First-principles data

compound  space group  system  functional  remark  result
bare (110)-oriented Mo  -  band of the up-and-down vibration of H bonded to three Mo (mixed with the in-plane vibration of H bonded to three Mo; the lower in wavenumber of 2 such; one mode per cell) at the reacting site before the step SiH2* → SiH* + H* (earlier: SiH4 dissociates at its bond to H, then the fragment gives H to the face), A_cell = 1.1 nm²  r²SCAN+rVV10  not checked against measurements  IR intensity per cell with the field normal to the surface 0.0 km/mol
Ge(111) with one H on each top Ge atom  -  etch step (*Ge)SiCl3 + H(g) → *Ge• + SiHCl3(g) (H• breaking the last Si-Ge back bond, from the Si side), A = 1.25 nm² per surface cell  HSE06-D3(BJ)//r²SCAN+rVV10 with a ωB97M-V cluster correction  not checked against measurements  energy of reaction between the separated reactants and the separated products -0.90 eV; ΔE from separated reactants to adsorbed products, prior to desorption -1.33 eV; ΔE_des of the gaseous product 0.43 eV
O on C's site near the interface of nitrided SiO2 on the polar faces of 4H-SiC  -  6.8 Å into the 4H-SiC from interface 1, the Si face, (0001), of 4H-SiC against nitrided SiO2  DFT-HSE06  one site in one model; this method missed its lab check  Et − Ev (+2/+1), 4H-SiC 1.97 eV; Et − Ev (+1/0), 4H-SiC 2.24 eV
O vacancy near the o-Hf₀.₅Zr₀.₅O₂(100)/a-Al₂O₃ interface  -  interface 2, 2.8 Å deep in orthorhombic Hf₀.₅Zr₀.₅O₂, 2 bonds to Hf and 2 to Zr  DFT-HSE06  one site in one model; this method missed its lab check  frozen-geometry -2 → -1 transition level above the valence-band top of orthorhombic Hf₀.₅Zr₀.₅O₂ 4.71 eV; lattice relaxation energy following the vertical -2 → -1 transition 0.75 eV; mass-weighted displacement ΔQ between charge states -1 and -2 2.3 amu^½ Å
Sc- and P-codoped o-HfO₂ (Pca2₁), Sc at 6.25% and P at 6.25% of the cation sublattice  -  0 GPa, Hf₂₈Sc₂P₂O₆₄ quasirandom supercell, single configuration, single domain, 1-axis on the long axis, 3-axis on the polarization vector as defined from cubic fluorite  r²SCAN+rVV10  not checked against measurements  C44 76 GPa; C55 53 GPa; C66 93 GPa
Si0.5Ge0.5(100)-(2×1), with one Cl on each dimer atom  -  etch step (*Ge)(*Si)GeCl2 → the surface without it + GeCl2(g) (GeCl2 leaving; once the site has reacted with 1 HCl), at the Ge that starts bonded to Cl at 2.17, Cl at 2.18, Si at 2.41 and Ge at 2.45 Å, whose 2.41 Å bond breaks, whose 2.45 Å bond breaks, 1.22 nm² cell  transition-state theory on RPBE//r²SCAN+rVV10  r2SCAN+rVV10 missed its lab check on barriers; includes the strain of a crowded layer; one random arrangement of the alloy  log10(k/s⁻¹) for barrier crossing at 25 °C -5.5; log10(k/s⁻¹) for barrier crossing at 250 °C 2.7; log10(k/s⁻¹) for barrier crossing at 600 °C 7.0
MgF₂(110) facet  -  reaction Mg(OH)* + F* + H2O(g) → Mg(OH)2* + HF(g) at a top Mg atom (originally bonded to 5 F), A = 1.58 nm² per surface cell  RPBE//r²SCAN+rVV10  not checked against measurements  ligand uptake energy (negative = exothermic) 0.69 eV
aq. H₂O₂ oxidation of Al(OH)₂(H₂O)-PH₂ (Al-P bond, AlP cluster model)  -  multistep oxidation in 1 M etchant with 3 extra explicit solvent waters  ωB97M-V/C-PCM//B3LYP-D4  this method missed its lab check; B3LYP-D4 and ωB97M-V disagree, so the saddle may be misplaced; probably too high, as this functional overestimates saddles with a long O-O bond; the metal has fewer neighbors than in many solids, so may react far more easily than its film; the metal may hold too few waters; ωB97M-V's barriers on metals are below measured ones  ΔG‡(25 °C, largest rise from reactants or any earlier minimum) 74.4 kJ mol⁻¹; log10(k_Eyring/s⁻¹) per bond at 25 °C with 1 mol/L etchant -0.2
c-In₂O₃  -  nitrogen-vacancy pair (N_O–V_In), charge 0, spin 1, on the In site with 6 O at a mean 2.19 Å, about C1 symmetry, nucleus: In with 5 O at 2.09 to 2.18 Å, 3.47 Å from the atom with the most spin  PBEsol on HSE06 geometries  -  indium-115 quadrupole coupling constant eQV_zz/h 308 MHz; atomic spin population (Voronoi partitioning) 0.013 electrons
cubic C  Fd3̄m, #227  substitutional tellurium, charge state +1, 1 unpaired electron, free-carrier scattering neglected  HSE06 (partly with r²SCAN force constants) + T-matrix and Boltzmann transport  the same calculation in r2SCAN missed its lab check on dopants that give free carriers; leaves out scattering by the defect's spin or reorientation; from a small supercell, whose images affect the defect strongly  threshold defect concentration (10% decrease in lattice thermal conductivity κ_lat, 300 K) 5.8e+17 cm^-3; threshold defect concentration (50% decrease in lattice thermal conductivity κ_lat, 300 K) 9.1e+18 cm^-3
the reaction Ta(HCl)NCl4* → TaNCl4* + HCl* on N-terminated ε-TaN(10-11)  -  -  RPBE//rev-vdW-DF2  no saddle, as the path falls straight to the products; a reactant or product has no intact minimum; further bonds break past the saddle; the top lies below the separated reactants or products  proposed-path barrier height above the adsorbed initial state -0.11 eV
α-cristobalite SiO₂ (101) with silanol number αOH = 4.9 nm⁻² (single silanols)  -  Cl atom (bonded to Ga; accepting 2 H bonds from O) of intact adsorbed GaMe2Cl, surface coverage 0.61 nm⁻²  r²SCAN+rVV10  -  internuclear distance of the chlorine-gallium bond 2.28 angstrom; minimum H···A hydrogen-bond distance with this atom as acceptor A and O as donor 2.21 angstrom; height above the topmost non-hydrogen atom of the adsorbate-free surface 1.6 angstrom